formula, space group, system, theory, remark, result, expt.
Ba2PSbTe6, Fm-3m, -, revPBE+D3(BJ), doubtful: it includes the strain energy of another functional's geometry, formation energy -0.50 eV per atom, -
hafnium platinum sulfide HfPtS4, P2/m, -, rev-vdW-DF2, -, conduction-band effective mass 0.42 m_e, -
tungsten vanadium oxide WVO4, Cmmm, +1% biaxial strain in the (001) plane, LDA, -, d_max from V to its first coordination shell 1.927 Å; strain component in the direction normal to (001) -0.790 %, -
SnSiGe2, Cm, Cm order with 44% unlike pairs, PBEsol, doubtful: it includes the strain energy of another functional's geometry, energy per atom referenced to the Cm-ordered phase with 61% unlike pairs 16.58 meV/atom, -
ordered Ga0.75Al0.25As, Amm2, at 6 GPa, PBE, -, calculated band-gap energy 0.98 eV, "Ga0.75Al0.25As (alloy, F-43m): band gap 1.81 eV (film, 300 K, direct, reflectivity)"
NbWTe4, P-6m2, -, rVV10, -, elastic stiffness constant C33 47.58 GPa; elastic stiffness constant C44 14.68 GPa, -
SnO, -, "sheet, +3% uniaxial strain along a shortest lattice vector", PBEsol, -, valence band maximum below the vacuum level 5.48 eV, -
W3Ag intermetallic, Pm-3m, -, r2SCAN, -, density of states within about 0.2 eV of the Fermi energy 0.507 states/eV per atom; mean carrier speed at the Fermi energy 6.735 10⁵ m/s, -
zinc-blende aluminum phosphide, F-43m, "+2.4% biaxial strain in the (110) plane, other dimensions held", PET-MAD-S 1.6 (machine-learned potential), without LO-TO splitting, top zone-centre optical mode 414 cm^-1, unstrained AlP (F-43m): zone-centre TO phonon 54.6 meV (300 K)
Ru3Ni intermetallic, P-6m2, "+3% biaxial strain in the (0001) plane, other dimensions held", PBE, -, density of states within about 0.2 eV of the Fermi energy 1.088 states/eV per atom; mean carrier speed at the Fermi energy 3.761 10⁵ m/s; strain-induced change in total energy 45.10 meV/atom; average in-plane stress (σ_xx + σ_yy)/2 (tensile > 0) 16.77 GPa, -
WCoCu intermetallic, P3112, -, MACE-MPA-0 (machine-learned potential), -, elastic stiffness constant C44 46.61 GPa; VRH Poisson's ratio 0.368; aggregate compressional wave velocity V_P 4.895 km/s; polycrystalline transverse sound velocity 2.236 km/s; θ_D from the mean sound velocity 320.9 K, -
PbSrZr2O6, Fm-3m, -, MACE-MPA-0 (machine-learned potential), -, G_VRH 81.75 GPa; Hill-averaged Young's modulus 209.3 GPa; elastic stiffness constant C11 307.0 GPa; elastic stiffness constant C12 84.91 GPa; elastic stiffness constant C44 66.48 GPa; VRH Poisson's ratio 0.281, -